Simulation summary

Q: What does rev-vdW-DF2 give for CH3O adsorbed on CO-precovered Ir(111) with 7.8 CO per nm² (1.03 nm² cell) (remark: the layer rearranges into a higher form than its reference, and a lower one may exist)?
A: The shortest bond from adsorbate O to surface Ir is 2.16 Å, the C-H bond length within the adsorbate is 1.10 Å and the C-O bond length within the adsorbate is 1.44 Å.